Formula & Case & Functional & Result \\
\hline
Al + Pd system (two neutral atoms in free space) & lowest electronic state found, positive if the Pd end is positive & scalar-relativistic r2SCAN & electric dipole moment μ(r = 1.8 Å) -0.30 D; electric dipole moment μ(r = 2 Å) -0.20 D \\
gaseous AlMe(NHtBu) & name: (tert-butylamido)(methyl)aluminium & ωB97M-V without VV10//ωB97X-D3(BJ) & permanent dipole moment (PDM) 0.76 D \\
Ti + I system (two neutral atoms in free space) & lowest electronic state found, positive if the I end is positive & scalar-relativistic r2SCAN & electric dipole moment μ(r = 2 Å) -2.35 D; electric dipole moment μ(r = 2.2 Å) -2.78 D; electric dipole moment μ(r = 2.4 Å) -3.44 D \\
gaseous Fe(hfac)2 & hfac: hexafluoroacetylacetonato & PBE0-D3(BJ) & dipole moment of the molecule, μ 0.00 D; HOMO energy level -7.27 eV; calculated ΔE$_{HOMO}$-LUMO 4.06 eV; zero point energy 354.3 kJ mol⁻¹; molar entropy under standard conditions of pressure, 298 K 727 J/(mol K); harmonic frequency of the strongest IR band 1242 cm⁻¹ \\
gaseous CH3SiH2CH2SiH2NH2 & - & ωB97X-D3(BJ) & electric dipole magnitude 0.89 D \\
O + P system (two neutral atoms in free space) & lowest electronic state found, positive if the P end is positive & scalar-relativistic r2SCAN & electric dipole moment μ(r = 0.8 Å) -0.43 D; electric dipole moment μ(r = 0.9 Å) -0.32 D; electric dipole moment μ(r = 1 Å) -0.03 D; electric dipole moment μ(r = 1.1 Å) 0.34 D; electric dipole moment μ(r = 1.2 Å) 0.75 D; electric dipole moment μ(r = 1.3 Å) 1.17 D \\
gaseous c-C4H7F & name: fluorocyclobutane & ωB97M-V without VV10//ωB97X-D3(BJ) & permanent dipole moment (PDM) 1.96 D; mean static electronic polarisability 7.19 Å3 \\
Mg + Si system (two neutral atoms in free space) & lowest electronic state found, positive if the Si end is positive & scalar-relativistic r2SCAN & electric dipole moment μ(r = 0.8 Å) -1.22 D; electric dipole moment μ(r = 0.9 Å) -1.33 D; electric dipole moment μ(r = 1 Å) -1.42 D; electric dipole moment μ(r = 1.1 Å) -1.51 D; electric dipole moment μ(r = 1.2 Å) -1.66 D; electric dipole moment μ(r = 1.3 Å) -1.88 D \\
gaseous CH3I & - & PBE0-D3(BJ) & static dipole moment 1.72 D; HOMO energy level -7.31 eV; calculated E$_{LUMO}$ − E$_{HOMO}$ 6.37 eV; zero-point vibration energy 96.2 kJ mol⁻¹; molar entropy in the standard state at 298 K 253 J/(mol K) \\
gaseous Zr(MeCp)(OMe) & name: methoxo(methylcyclopentadienyl)zirconium & ωB97M-V without VV10//ωB97X-D3(BJ) & permanent dipole moment (PDM) 0.45 D \\
gaseous BiH2(SiH3) & - & PBE0-D3(BJ) & dipole moment of the molecule, μ 0.87 D; HOMO energy level -7.28 eV; calculated ΔE$_{HOMO}$-LUMO 6.60 eV; zero point energy 96.3 kJ mol⁻¹; molar entropy under standard conditions of pressure, 298 K 315 J/(mol K); harmonic frequency of the strongest IR band 1827 cm⁻¹ \\
gaseous CH3N(CH3)CHO & - & PBE0-D3(BJ) & static dipole moment 4.06 D; HOMO energy level -7.15 eV; calculated E$_{LUMO}$ − E$_{HOMO}$ 6.83 eV; zero-point vibration energy 269.3 kJ mol⁻¹; molar entropy in the standard state at 298 K 317 J/(mol K) \\
gaseous PbEt4 & - & PBE0-D3(BJ) & dipole moment of the molecule, μ 0.17 D; HOMO energy level -6.67 eV; calculated ΔE$_{HOMO}$-LUMO 6.33 eV; zero point energy 679.0 kJ mol⁻¹; molar entropy under standard conditions of pressure, 298 K 545 J/(mol K); harmonic frequency of the strongest IR band 3026 cm⁻¹ \\
gaseous SnF(OH)2 & name: fluorodihydroxotin & ωB97M-V without VV10//ωB97X-D3(BJ) & permanent dipole moment (PDM) 2.35 D \\
gaseous Al(C6H15N)Br3 (C6H15N has SMILES CCN(CC)CC) & from the crystal with space group Pna21, 4 formula units per primitive cell, an ordered model of a disordered crystal & rev-vdW-DF2 & magnitude of the molecular dipole 7.33 D; average Al–Br bond length 2.302 Å; average Al–N bond length 2.053 Å \\
gaseous InMe2(OCH2CF3) & name: dimethyl(2,2,2-trifluoroethoxo)indium & ωB97M-V without VV10//ωB97X-D3(BJ) & permanent dipole moment (PDM) 2.94 D \\
S + Ga system (two neutral atoms in free space) & lowest electronic state found, positive if the Ga end is positive & scalar-relativistic r2SCAN & electric dipole moment μ(r = 1.1 Å) 0.02 D; electric dipole moment μ(r = 1.2 Å) 0.28 D; electric dipole moment μ(r = 1.3 Å) 0.60 D; electric dipole moment μ(r = 1.4 Å) 0.94 D; electric dipole moment μ(r = 1.5 Å) 1.31 D; electric dipole moment μ(r = 1.6 Å) 1.67 D \\
gaseous ZnCpMe & name: (cyclopentadienyl)(methyl)zinc & ωB97M-V without VV10//ωB97X-D3(BJ) & permanent dipole moment (PDM) 0.23 D \\
Ge + Cs system (two neutral atoms in free space) & lowest electronic state found, positive if the Cs end is positive & scalar-relativistic r2SCAN & electric dipole moment μ(r = 0.3 Å) -1.66 D; electric dipole moment μ(r = 0.35 Å) 0.81 D; electric dipole moment μ(r = 0.4 Å) -0.46 D; electric dipole moment μ(r = 0.45 Å) -1.36 D; electric dipole moment μ(r = 0.5 Å) -2.42 D; electric dipole moment μ(r = 0.6 Å) 2.03 D \\
Zn + Os system (two neutral atoms in free space) & lowest electronic state found, positive if the Os end is positive & scalar-relativistic r2SCAN & electric dipole moment μ(r = 0.35 Å) -0.78 D; electric dipole moment μ(r = 0.4 Å) 0.65 D; electric dipole moment μ(r = 0.45 Å) 1.81 D; electric dipole moment μ(r = 0.5 Å) 3.21 D; electric dipole moment μ(r = 0.6 Å) 4.52 D; electric dipole moment μ(r = 0.7 Å) 4.21 D \\
gaseous Ga(SiH2CH3)(CH3)2 & - & ωB97X-D3(BJ) & electric dipole magnitude 0.89 D \\
gaseous MoF5I & - & PBE0-D3(BJ) & dipole moment of the molecule, μ 2.18 D; HOMO energy level -8.92 eV; calculated ΔE$_{HOMO}$-LUMO 3.35 eV; zero point energy 32.8 kJ mol⁻¹; molar entropy under standard conditions of pressure, 298 K 395 J/(mol K); harmonic frequency of the strongest IR band 725 cm⁻¹ \\
gaseous MoH(C2H5)Cp2 & - & ωB97X-D3(BJ) & electric dipole magnitude 1.76 D \\
gaseous Ti(CH3)2Cp2 & - & PBE0-D3(BJ) & static dipole moment 1.71 D; HOMO energy level -6.64 eV; calculated E$_{LUMO}$ − E$_{HOMO}$ 5.26 eV; zero-point vibration energy 635.1 kJ mol⁻¹; molar entropy in the standard state at 298 K 463 J/(mol K) \\